Computed values

According to hybrid DFT (HSE06), NiTi in P-3 (+2.25% shear strain between [0001] and [1-100]) has a density of states within about 0.4 eV of the Fermi level of 0.725 states/eV per atom.

At the MACE-MPA-0 (machine-learned potential) level, tetragonal Cu₂HgSiSe₄ in I4̄2m, tetragonal shows a shear modulus (Hill average) of 20.44 GPa, a Young's modulus (Hill average) of 54.77 GPa, an elastic constant C11 of 75.91 GPa, an elastic constant C12 of 52.41 GPa, an elastic constant C13 of 47.87 GPa and an elastic constant C33 of 67.16 GPa.

According to DFT (PBEsol), rhombohedral Mg₂Zn₃S₂Te₃ in R3m, rhombohedral has a hole mass (harmonic mean over directions) of 0.278 m_e.

According to r²SCAN+D3(BJ), trigonal V₂Pt₃S₄Se₆ in P3m1, trigonal (+1.5% biaxial strain parallel to (0001), zero out-of-plane strain) has a density of states within about 0.4 eV of the Fermi level of 0.423 states/eV per atom, a spin polarisation near the Fermi level of 69.64 %, a largest spin moment on one atom of 1.538 μB, an energy relative to the unstrained cell of 4.781 meV/atom and a mean in-plane stress, positive in tension of 2.535 GPa.

At the DFT (r2SCAN) level, tetragonal Ti₃W₂Rh in I4/mmm, tetragonal (56% unlike-species pairs, I4/mmm ordering) shows a density of 11.00 g/cm³, a mean distance to the nearest neighbour of 2.692 Å, a lattice constant a of 4.449 Å and a lattice constant c of 18.74 Å.

At the PET-OMat-S (machine-learned potential) level, rhombohedral CoNiGe₂Si₂ in R3m, rhombohedral ((0001) plane strained biaxially by +2%) shows a volume of 14.4 Å³ per atom.

In the lab, PdSi (B31, Pnma) shows a band gap of 0 eV (a metal, no gap). According to DFT (PBEsol), cubic palladium monosilicide in Pm3̄m, cubic has a theoretical band gap of 0.00 eV.

According to DFT (PBEsol), monoclinic niobium dioxide in P2₁/c, monoclinic has a density of states within about 0.4 eV of the Fermi level of 0.168 states/eV per atom.

At the PBE+U level, orthorhombic Cs₂NiGe₂O₆ in C222₁, orthorhombic shows a formation energy of -1.95 eV per atom.

According to DFT (PBEsol), hexagonal HfTaAl in P6₃/mmc, hexagonal (at the lattice parameters of TiTaAl) has a bulk modulus of 217 GPa.

According to mTASK, rhombohedral GaAl₄P₄As in R3m, rhombohedral has a theoretical smallest direct gap of 3.087 eV.

At the SevenNet-0 (machine-learned potential) level, TaTiCo10 in Pmmm shows a shear modulus (Hill average) of 64.43 GPa, a Young's modulus (Hill average) of 172.7 GPa, a Poisson's ratio (Hill average) of 0.340, a longitudinal speed of sound in a polycrystal of 5.192 km/s, a transverse speed of sound in a polycrystal of 2.557 km/s and an elastic Debye temperature of 378.8 K.